Computed values

Compound  Symmetry  Method  Remark  Result
calcium manganese silicide CaMn<sub>2</sub>Si<sub>2</sub>  I4/mmm, #139  PBE  -  largest atomic moment 1.99 μB; magnetisation 0.00 T; size of the spin polarisation at Fermi level 0.0 %; lead of parallel spins over the best other order -17 meV per magnetic atom
manganese cobalt boride MnCoB  P4/mbm, #127  r²SCAN  -  largest atomic moment 3.04 μB; magnetisation 1.85 T; size of the spin polarisation at Fermi level 19 %; lead of parallel spins over the best other order 8 meV per magnetic atom
lanthanum cobalt bromide LaCo<sub>8</sub>Br  P-3, #147  r²SCAN  the magnetic order is undecided  largest atomic moment 1.92 μB; magnetisation 0.96 T; size of the spin polarisation at Fermi level 47 %; lead of parallel spins over the best other order 0.0 meV per magnetic atom
rubidium cobalt oxide RbCoO<sub>2</sub>  I-42d, #122  r²SCAN  -  largest atomic moment 2.54 μB; magnetisation 0.00 T; lead of parallel spins over the best other order -287 meV per magnetic atom